Computed values

rev-vdW-DF2 run on IrCl(CO)3 adsorbed on the mixed aluminum/iridium-terminated (110) face of IrAl already covered with 2.0 CH3CH(CH2)CH3 species per square nanometer, surface cell area 1.02 nm² (remark: this method missed its lab check on clean surfaces; a bond is so stretched that an adsorbate may be little more than its pieces; an adsorbed state may be short-lived; it may split as it lands) finished: adsorption energy (negative values indicate binding) = -3.55 eV
DFT-LDA run on antiparallel two-layer stack whose upper MgBr2 layer glides over the lower SnSe2 layer from AbC AcB to AbC BaC stacking order, stacking listed bottom to top, anions in uppercase, layers strained to a common in-plane lattice constant (remark: not checked against measurements) finished: in-plane lattice constant = 3.765 angstrom, change in the electrostatic potential rise from the vacuum below to the vacuum above = -16.2 mV, half the magnitude of the change in 2D out-of-plane polarization on switching = 0.072 pC/m, sliding barrier per cell (AbC AcB start) = 13.54 meV per unit cell, sliding barrier per area out of AbC AcB stacking = 1.103 meV/Å², sliding barrier per cell (AbC BaC start) = 10.95 meV per unit cell
DD-r2SCAN run on β-Ga2O3 (C2/m), nearest-neighbor Fe_{Ga}–Ge_{Ga} pair, energetically preferred configuration in each charge state (remark: not checked against measurements) finished: V_rel (q = 0) = 3.9 Å³
HSE06 ΔSCF on r2SCAN+rVV10 geometries run on bare MgO(100), surface O atom (bonded to 4 Mg, and to Al of the adsorbate; 0.3 Å above the adsorbate-free surface's top heavy atom) beside the adsorbed product of the step AlMe3 → AlMe2* + Me*, coverage 0.71 per nm² (remark: its lab check passed, but had no case like this; the product may have lower forms) finished: EB(O 1s) (adsorbate-free surface E_vac = 0, calibrated to one experimental line) = 534.29 eV, XPS chemical shift of O 1s from the substrate component = 0.60 eV
RPBE on r2SCAN geometries run on Al3Ru2 (I4/mmm), Mg diffusing by the vacancy mechanism, substitutional on the Al site, paired with V_Al (remark: not checked against measurements; an upper bound; activation energies built on it missed their lab check) finished: migration barrier within the (001) plane = 1.00 eV, upper-bound activation energy for migration in three dimensions = 3.29 eV, highest transition-state energy among the impurity hops, referenced to the ground-state impurity–vacancy complex = 0.48 eV
LAK on r2SCAN geometries run on amorphous InZnO_x (In/Zn = 1/5), O atom (bonded to 2 In and 2 Zn; 3.19 Å from the defect) at an O vacancy (charge +2; the missing O was bonded to 2 In and 2 Zn; nearest metals Zn at 2.3 Å, Zn at 2.4 Å, In at 2.4 Å, In at 2.7 Å and Zn at 2.9 Å) (remark: such values missed their lab check; a learned potential made the glass; the sign means little, as η is near 1) finished: ¹⁷O quadrupolar coupling constant C_Q = 2.02 MHz
r2SCAN ΔSCF on r2SCAN+rVV10 geometries run on Si(100)-(2×1) with the dangling bond of every dimer atom saturated by one Cl, C atom (in C13H17HfO; bonded to 3 H and C; one of 2 alike) of reacted Hf(MeCp)2Me(OMe) (split into C13H17ClHfO (with Cl from the slab, with no bond to the surface) and CH3 (on Si)), adsorbed at a surface density of 0.42 × 10¹⁴ per cm² (remark: not checked against measurements; other products may be lower) finished: core-level C 1s binding-energy shift (relative to C bonded to 3 H and C in gaseous Hf(MeCp)2Me(OMe)) = -0.60 eV, initial-state part of the C 1s shift (relative to C bonded to 3 H and C in gaseous Hf(MeCp)2Me(OMe)) = 0.14 eV, final-state (screening) part of the C 1s shift (relative to C bonded to 3 H and C in gaseous Hf(MeCp)2Me(OMe)) = -0.74 eV
ωB97M-V/SMD//B3LYP-D4 run on Si–C scission (cluster: Si(OH)2F-CH3, model for: low-k OSG, etchant: aq. NH2O⁻), 3 additional explicit H₂O, etchant at 1 mol L⁻¹, associative reaction path (remark: this method missed its lab check; B3LYP-D4 and ωB97M-V disagree, so the saddle may be misplaced) finished: Δ‡G at 25 °C (greatest increase from the reactants or any preceding local minimum) = 144.1 kJ mol⁻¹, log10 of the reaction rate per bond in 1/s from the Eyring equation at 25 °C with 1 M etchant = -12.5, log10 of the bimolecular Eyring rate constant per bond (L mol⁻¹ s⁻¹, 25 °C, dilute limit) = -7.3
r2SCAN + T-matrix run on cubic InP (F-43m), C_{P} center, defect charge of -1 (remark: not checked against measurements; the defect's scattering is probably a little low; a charged defect's resonance can depend on the cell's size) finished: lowest resonant phonon-scattering frequency, sharp or broad, from the scattering phase shifts = 3.0 THz
r2SCAN+rVV10//rev-vdW-DF2 run on Mo((CH3)3CN)2(N(CH3)2)2* → Mo((CH3)3CN)(N(CH3)2)2* + (CH3)3CN* on Mo(110) with 9.1 CO/nm² preadsorbed, surface cell area 1.75 nm² (remark: the same calculation in rev-vdW-DF2 missed its lab check on clean surfaces' barriers; the barrier may be far too high, as the path may not begin at the reactant's lowest pose; the layer rearranges into a higher form than its reference, and a lower one may exist; only an estimate, as no saddle converged) finished: ETS − EIS, with the adsorbed reactant as initial state = 2.91 eV, saddle-point energy with respect to the gaseous reactant = 1.46 eV
ωB97M-V with measured sublimation enthalpies run on reaction Cu(acac)2(g) + H2(g) → Cu(s) + Hacac(g) + CH3CCH(g) + CH2CO(g) + H2O(g), Hacac: acetylacetone (enol), acac: acetylacetonate (remark: this method missed its lab check) finished: change in enthalpy on reaction, ΔH, at 298 K = 2.11 eV
r2SCAN meta-GGA run on Si dangling bond (backed by three O) with added SH near the interface of SiO2 on Si0.75Ge0.25(110) strained to Si, a-SiO2 side of interface 2, d = 4.3 Å (remark: one site in one model; the site was built around H, so may be tight; a lower structure may be missing; not checked against measurements) finished: BE relative to a free SH radical (positive = bound), charge state 0 initial and final = 3.76 eV, E_bind (> 0 for bound) with respect to free SH•, EF at VBM(Si0.75Ge0.25) = 3.47 eV, binding energy relative to an isolated SH radical (positive if bound), EF at the middle of the Si0.75Ge0.25 gap = 3.74 eV, SH dissociation energy to the free SH radical, Fermi level at the conduction-band edge of Si0.75Ge0.25 = 3.76 eV
HSE06 ΔSCF on r2SCAN+rVV10 geometries run on hydroxylated bixbyite In2O3(111) surface with 3.4 bridging OH groups per nm², surface O atom (bonded to H and In, and to Ga of the adsorbate; 0.8 Å above the adsorbate-free surface's top heavy atom) beside the adsorbed product of the step O-GaMe2* + H2O → O-GaMe(OH)* + CH4 (earlier: GaMe3 binds at O-H and loses Me as CH4), adsorbed at a surface density of 0.56 × 10¹⁴ per cm² (remark: its lab check passed, but had no case like this; the product may have lower forms) finished: EB(O 1s) (adsorbate-free surface E_vac = 0, calibrated to one experimental line) = 536.04 eV, XPS chemical shift of O 1s from the substrate component = 2.21 eV
non-spin-polarized r2SCAN+rVV10//rev-vdW-DF2 in VASP run on *CHC + *O → *C2 + *OH on Ir(100) (remark: the same calculation in rev-vdW-DF2 missed its lab check; these minima needn't be the lowest) finished: ETS − E_min, with min the local minimum just before the transition state = 1.255 eV, reverse Ea from the product-side minimum next to the TS = 0.627 eV
r2SCAN meta-GGA run on diffusion of the Al vacancy along the coincidence interface of Al-terminated θ-CuAl2(001) with N-terminated WC-type TaN(0001), surface cell ratio 3:15, misorientation 15°, ε1 = 0.1% and ε2 = -3.7% in TaN (remark: this method missed its lab check; an idealized interface) finished: Em along [010] = 1.49 eV, Em along [-100] = 1.49 eV, migration barrier along the easiest direction, referenced to bulk = 0.94 eV, migration barrier in the easiest direction minus the bulk's, plus the segregation energy = -0.10 eV
PBE0-D3(BJ)/SMD//B3LYP-D4 run on the aqueous cleavage of the Si-O bond of SiF3-OSi(OH)3 (a cluster model of SiO2) by HF2⁻, no further explicit waters, etchant at 1 mol/L, associative path (remark: this method missed its lab check; with so few waters the separated reactants lie too high, so the etchant seems too reactive) finished: G(reactant complex) − G(separated reactants) at 25 °C = -10.6 kJ mol⁻¹, Gibbs free energy of the first transition state (Si-F bond formation and H transfer) relative to the separated reactants at 25 °C = 5.5 kJ mol⁻¹, Gibbs energy change from the separated reactants to the first intermediate (adduct) at 25 °C = -26.4 kJ mol⁻¹, G(TS2) − G(separated reactants) for the Si–F bond-forming and H-transfer step at 25 °C = 34.0 kJ mol⁻¹, Gibbs free energy change from the separated reactants to the second intermediate, an adduct, at 25 °C = -33.7 kJ mol⁻¹, ΔG‡ for Si-O bond cleavage via TS3 measured from the separated reactants at 25 °C = -29.9 kJ mol⁻¹